DFT results

MS-B86bl predicts that Bi2SbGaTe6 (Pm) has a calculated energy band gap of 0.0 eV.

HSEsol gives a sheet of NbPtS2Se2 (Pm) (2 layers) a calculated energy band gap of 0.0 eV.

vdW-DF3-opt1 predicts that Cd₂HgS₂Te (I4̄m2) has a calculated energy band gap of 0.0 eV.

HSE12s gives the (100) face of BaMgAg (P4/nmm) (7.0-Å-thick slab) a calculated energy band gap of 0.0 eV.

DFT-PBEsol gives the (100) face of Ga₅P₄Sb (I4̄) (17.6-Å-thick slab) a calculated energy band gap of 1.1 eV.

DFT (LDA) predicts that the (001) surface of ReAl12 (Im-3) (11.2 Å film) has a calculated energy band gap of 0.0 eV.

DFT-HSE06 predicts that the (111) surface of Rb2ReCl6 (Fm-3m) (11.5 Å film) (remark: not the ground state) has a calculated energy band gap of 3.0 eV.

DFT-r2SCAN gives the (110) face of TaPt (Cmcm) (5.4-Å-thick slab) a calculated energy band gap of 0.0 eV. In experiments on bulk TaPt (phase not stated), the band gap is 0 eV (a metal, no gap).

DFT (LDA) gives the (100) face of ZrCo₂P₂ (I4/mmm) (3.7-Å-thick slab) a calculated energy band gap of 0.0 eV.

HISS gives the (112̄0) face of Au₂Sn₃ (R3̄c) (10.9-Å-thick slab) a calculated energy band gap of 0.0 eV.

DFT-HSE06 predicts that Mg6Si2N (Fm-3m) has a calculated energy band gap of 0.0 eV.

WC gives SrPt₂In₂ (C2/m) a calculated energy band gap of 0.0 eV.

DFT-HSE06 predicts that the (101̄0) face of SrCa₂O₃ (P3̄m1) (12.0-Å-thick slab) has a calculated energy band gap of 1.4 eV.

mBEEF predicts that InAlS₂ (Ima2) has a calculated energy band gap of 1.6 eV.

DFT-HSE06 predicts that the (001) face of KInGe₂O₆ (C2/c) (5.4-Å-thick slab) has a calculated energy band gap of 2.6 eV.

DFT (LDA) predicts that Hf₄O₂N₃ (Cm) has a calculated energy band gap of 0.0 eV.

DFT (LDA) gives a (001)-oriented film of MgCd₄O₅ (roughly 9 Å in thickness, outermost Cd sites occupied by Hg) a calculated energy band gap of 0.0 eV.

DFT-HSE06 predicts that the (100) surface of Pd5Zn2Si (Pbam) (5.4 Å film) has a calculated energy band gap of 0.0 eV.

vdW-DF3-opt2 predicts that the (001) face of La₂NiAu₂ (C2/m) (10.5-Å-thick slab) has a calculated energy band gap of 0.0 eV.

DFT-HSE06 predicts that the (010) surface of MgY3Ir3Zn2 (Amm2) (12.2 Å film) has a calculated energy band gap of 0.0 eV.

r2SCAN+rVV10 gives the (100) face of cobalt phosphoselenide (P2₁/c) (5.5-Å-thick slab) a calculated energy band gap of 0.0 eV.

DFT-r2SCAN gives a (010)-oriented film of La₂C₂O (thickness t ≈ 9 Å (ordered-cell indices), Si substitution at the outermost C sites) a calculated energy band gap of 0.0 eV.

MS0 gives In₄PAsSb₂ (P3m1) a calculated energy band gap of 0.0 eV.

mBEEF predicts that the (100) face of Sc₃SiSe (P2₁/m) (14.9-Å-thick slab) has a calculated energy band gap of 0.0 eV.

DFT-r2SCAN gives the (110) face of CoPtNi₂ (P4mm) (3.7-Å-thick slab) a calculated energy band gap of 0.0 eV.

DFT (LDA) gives the (11-20) surface of ZnSe (R3m) (4.0 Å film) a calculated energy band gap of 2.7 eV. Measurements on bulk ZnSe (phase not stated) find a band gap of 2.82 eV (direct (Γ), extrapolated to 0 K).

HSEsol gives a (001) film of CrAl2 (about 12 Å thick) a calculated energy band gap of 0.0 eV.

DFT (LDA) predicts that the (112̄0) face of wurtsalt ZnZrN₂ (P3m1) (8.2-Å-thick slab) has a calculated energy band gap of 2.1 eV.

evGW0@r2SCAN predicts that a 2D form of gray arsenic (2-layer slab) has a calculated energy band gap of 2.1 eV. In experiments on bulk As (amorphous), the band gap is 1.18 eV (300 K).

DFT-HSE06 gives the (110) face of Mg₃Y₂ (P4/mmm) (7.9-Å-thick slab) a calculated energy band gap of 0.0 eV.

DFT-HSE06 gives the (010) face of Ir₅RhAl₆ (Cmmm) (12.7-Å-thick slab) a calculated energy band gap of 0.0 eV.

r2SCAN+D3(BJ) predicts that mercury(II) sulfide (Pnma) has a calculated energy band gap of 1.7 eV. Measurements on HgS (P3121) find a band gap of 2.1 eV (red form).